Computed values

Calculations on LaMoN3 in R3c with HSE06 yield a calculated Eg^dir of 2.35 eV.

With r2SCAN+rVV10, we obtain for the iron scandium selenide FeScSe3 in Cmc21 a calculated Eg^dir of 1.09 eV.

With HSE06, we obtain for MgB2O4 (magnesium metaborate) in C2/c a calculated Eg^dir of 7.86 eV.

Calculations on Li24Zr6O29 in P1 with HSE06 yield a calculated Eg^dir of 4.59 eV.

With HSE06, we obtain for scheelite zirconium germanate a calculated Eg^dir of 5.93 eV.

With HSE06, we obtain for the copper palladium oxide Cu4PdO5 in C2/c a calculated Eg^dir of 3.07 eV, a ρ of 6.56 g/cm3 and a decomposition energy (negative if stable) of -4 meV per atom.

With r2SCAN+U, we obtain for FeCoNiCuO4 in P21/c a calculated Eg^dir of 1.41 eV.

With HSE06, we obtain for Cs8CrO5N9F in P1 a calculated Eg^dir of 1.88 eV and a bandgap calculated with spin–orbit coupling (SOC) of 1.82 eV.